BEEF-vdW gives Sn5S6 (C2/m) an electron band mass of 0.70 m_e.

r²SCAN+rVV10 gives CoSr3C3N3 (P6_3/m) an electron band mass of 0.86 m_e.

revTPSS gives AlInV2O8 (C2/m) (remark: doubtful) an electron band mass of 4.52 m_e.

BLYP gives IrNaRb2Cl6 (P-3m1) an electron band mass of 1.40 m_e.

r2SCAN predicts that AuSr2N (R3m) has an electron band mass of 0.25 m_e.

WC predicts that ZnCdMg2Se4 (I-42m) has an electron band mass of 0.13 m_e.

PBEsol gives Ga4NP2Sb (Fmm2) (remark: doubtful) an electron band mass of 0.08 m_e.

r²SCAN+D3(BJ) gives a two-dimensional crystal of cadmium iodide (R-3m) (3-layer-thick film) an electron band mass of 0.50 m_e.

TASK predicts that K3Cs3Te2SSe3 (R3) has an electron band mass of 0.58 m_e.

LDA gives ZrGe2O6 (P-31m) (remark: doubtful) an electron band mass of 0.83 m_e.

PBEsol gives Al2In3B3P8 (P222) an electron band mass of 0.36 m_e.

r2SCAN gives Zn2HgMgTeSe3 (P1) an electron band mass of 0.12 m_e.

rVV10 predicts that W4MoS7Se3 (Cm) (remark: doubtful) has an electron band mass of 0.63 m_e.

PBEsol predicts that zinc diphosphide (Pna2_1) has an electron band mass of 0.48 m_e.

LDA predicts that GaAl2Li3S6 (Cm) (remark: doubtful) has an electron band mass of 0.40 m_e.

r2SCAN predicts that Al2Cu2SeTe3 (Cm) has an electron band mass of 0.18 m_e.

rVV10 predicts that a two-dimensional crystal of silicon carbide (R3m) (1L nanosheet) (remark: doubtful) has an electron band mass of 0.39 m_e.

PBEsol gives Hg3Pb3SeTe2S3 (Cm) an electron band mass of 0.18 m_e.

r2SCAN predicts that Cd4TeSe2S (Cm) has an electron band mass of 0.10 m_e.

PBEsol+D3(BJ) predicts that Al3GaS4F4 (P3m1) has an electron band mass of 0.35 m_e.

r²SCAN+D3(BJ) predicts that a two-dimensional crystal of PtSnTiS6 (R3) (2-layer-thick film) has an electron band mass of 1.00 m_e.

r²SCAN+rVV10 predicts that GaIn4PAs4 (Cm) has an electron band mass of 0.03 m_e.

r2SCAN predicts that HfCu2Se2S (P2_1/m) (remark: doubtful) has an electron band mass of 1.11 m_e.

PBEsol gives InAgMgSeS2 (Cm) an electron band mass of 0.12 m_e.